crystal  case  functional  nitrogen–carbon bond length [Å]  nitrogen–tin bond length [Å]  H···acceptor distance of the hydrogen bond accepted from O [Å]  Δz above the uppermost heavy atom of the adsorbate-free surface [Å]
SiO$_{2}$(101) (α-cristobalite, single SiOH: 4.9 nm⁻²)  N atom (in a molecule with no bond to the surface; bonded to 2 C and Sn; accepting an H bond from O; one of 3 alike) of intact adsorbed Sn(NMe2)4, adsorbed at an areal density of 0.61/nm²  r2SCAN+rVV10  1.47  2.07  1.68  1.9